According to ωB97M-V//ωB97X-D3(BJ), gaseous RhCl3F3 (remark: a ground state's spin is unsure; a species has a lower, rearranged form) has a spin multiplicity of the ground state of 4.